Calculated properties

Within DFT (r2SCAN), ScMnSi (P-62m) is found to have a maximum local magnetic moment of 3.39 μ_B, a magnetic polarization J of 0.00 T, a magnitude of the spin polarization at the Fermi level of 0.00 % and an energy advantage of parallel spin alignment over the best alternative arrangement of -71 meV per magnetic atom.

Ca3CrZr4(AsO4)8 (I-42m) was studied in B3LYP (remark: the magnetic order is undecided), where its maximum local magnetic moment equals 3.27 μ_B and its magnetic polarization J equals 0.08 T.

Within r2SCAN+rVV10, MnIn31Sn16Se16 (P2) (remark: the magnetic order is undecided) is found to have a maximum local magnetic moment of 4.08 μ_B, a magnetic polarization J of 0.00 T and an energy advantage of parallel spin alignment over the best alternative arrangement of -2 meV per magnetic atom.

Within r2SCANh, alpha-MnMoO4 is found to have a maximum local magnetic moment of 4.15 μ_B, a magnetic polarization J of 0.00 T and an energy advantage of parallel spin alignment over the best alternative arrangement of -8 meV per magnetic atom.

Mn2GaO4 (Imma) was studied in r2SCAN+U, where its maximum local magnetic moment equals 4.01 μ_B, its magnetic polarization J equals 0.00 T and its energy advantage of parallel spin alignment over the best alternative arrangement equals -30 meV per magnetic atom.

Ba7Cu24ZrO32 (P1) was studied in DFT-PBEsol (remark: the magnetic order is undecided), where its maximum local magnetic moment equals 0.34 μ_B, its magnetic polarization J equals 0.02 T and its magnitude of the spin polarization at the Fermi level equals 13 %.

Rb3NaRu2O8 (P-3m1) was studied in DFT (r2SCAN), where its maximum local magnetic moment equals 0.78 μ_B, its magnetic polarization J equals 0.00 T and its energy advantage of parallel spin alignment over the best alternative arrangement equals -5 meV per magnetic atom.

Within r2SCANh, Y6BiS3 (P21/m) (remark: the magnetic order is undecided) is found to have a maximum local magnetic moment of 0.15 μ_B and a magnetic polarization J of 0.06 T.

Sc5Al (Cmmm) was studied in DFT (r2SCAN), where its maximum local magnetic moment equals 0.42 μ_B, its magnetic polarization J equals 0.00 T, its magnitude of the spin polarization at the Fermi level equals 0.00 % and its energy advantage of parallel spin alignment over the best alternative arrangement equals -7 meV per magnetic atom.

TbMn4Al8 (I4/mmm) was studied in DFT (r2SCAN) (remark: 4f moments left out), where its maximum local magnetic moment equals 2.75 μ_B, its magnetic polarization J equals 0.00 T, its magnitude of the spin polarization at the Fermi level equals 0.00 % and its energy advantage of parallel spin alignment over the best alternative arrangement equals -21 meV per magnetic atom.

Within r2SCAN+rVV10, FeB31N32 (C2) is found to have a maximum local magnetic moment of 3.27 μ_B.

Within r2SCAN+U, Li2Ni3SnO8 (C2/m) is found to have a maximum local magnetic moment of 0.98 μ_B, a magnetic polarization J of 0.16 T and an energy advantage of parallel spin alignment over the best alternative arrangement of 4 meV per magnetic atom.

Within DFT (r2SCAN), TiIr (Pm-3m) is found to have a maximum local magnetic moment of 0.47 μ_B, a magnetic polarization J of 0.28 T and a magnitude of the spin polarization at the Fermi level of 61 %.

Fe5Ni (Cmmm) was studied in DFT (r2SCAN), where its maximum local magnetic moment equals 2.94 μ_B, its magnetic polarization J equals 2.45 T, its magnitude of the spin polarization at the Fermi level equals 33 % and its energy advantage of parallel spin alignment over the best alternative arrangement equals 180 meV per magnetic atom.

MnTeO3 (Pnma) was studied in r2SCAN+U, where its maximum local magnetic moment equals 4.26 μ_B, its magnetic polarization J equals 0.00 T and its energy advantage of parallel spin alignment over the best alternative arrangement equals -18 meV per magnetic atom.

Within DFT (r2SCAN), Zr2VAl3 (P63/mmc) is found to have a maximum local magnetic moment of 2.17 μ_B, a magnetic polarization J of 0.22 T, a magnitude of the spin polarization at the Fermi level of 53 % and an energy advantage of parallel spin alignment over the best alternative arrangement of 185 meV per magnetic atom.

Within DFT (r2SCAN), La27Ir17Ga (P1) (remark: the magnetic order is undecided) is found to have a maximum local magnetic moment of 0.03 μ_B, a magnetic polarization J of 0.02 T and a magnitude of the spin polarization at the Fermi level of 7 %.

Within DFT (r2SCAN), TaNiAl (Amm2) (remark: the magnetic order is undecided) is found to have a maximum local magnetic moment of 0.43 μ_B, a magnetic polarization J of 0.00 T, a magnitude of the spin polarization at the Fermi level of 0.00 % and an energy advantage of parallel spin alignment over the best alternative arrangement of 0.0 meV per magnetic atom.

Sr5Ag2 (C2/c) was studied in DFT (r2SCAN), where its maximum local magnetic moment equals 0.01 μ_B, its magnetic polarization J equals 0.01 T and its magnitude of the spin polarization at the Fermi level equals 2 %.

Within r2SCAN+rVV10, K6MnTe4 (P63mc) is found to have a maximum local magnetic moment of 4.40 μ_B, a magnetic polarization J of 0.00 T and an energy advantage of parallel spin alignment over the best alternative arrangement of -2 meV per magnetic atom.

Within r2SCAN+U, Y7BiMn8Te8O48 (P-1) (remark: the magnetic order is undecided) is found to have a maximum local magnetic moment of 3.36 μ_B, a magnetic polarization J of 0.00 T and an energy advantage of parallel spin alignment over the best alternative arrangement of 0.0 meV per magnetic atom.

Pb16Ti15RuO48 (I4mm) was studied in DFT (r2SCAN) (remark: the magnetic order is undecided), where its maximum local magnetic moment equals 0.94 μ_B, its magnetic polarization J equals 0.02 T and its energy advantage of parallel spin alignment over the best alternative arrangement equals 0.0 meV per magnetic atom.

Lu24Cu7MoO48 (P1) was studied in r2SCAN+U (remark: the magnetic order is undecided), where its maximum local magnetic moment equals 0.67 μ_B, its magnetic polarization J equals 0.01 T and its energy advantage of parallel spin alignment over the best alternative arrangement equals -1 meV per magnetic atom.

Within DFT (r2SCAN), NiIr3O6 (P2/m) is found to have a maximum local magnetic moment of 1.57 μ_B, a magnetic polarization J of 0.17 T, a magnitude of the spin polarization at the Fermi level of 50 % and an energy advantage of parallel spin alignment over the best alternative arrangement of 12 meV per magnetic atom.